| formula | symmetry | method | volume [Å³/atom] |
|---|---|---|---|
| La1 Si1 Zn3 | Fmm2 | r2SCAN | 18.7 |